Computed values

Sr2Y2Cu2SeSTe4 [Amm2] by PBEsol → volume 25.9 Å³ per atom
ZnMgSbN<sub>3</sub> [Cm, No. 8], 1 + 1 superlattice by TASK → hole mass (harmonic mean over directions) 0.591 m_e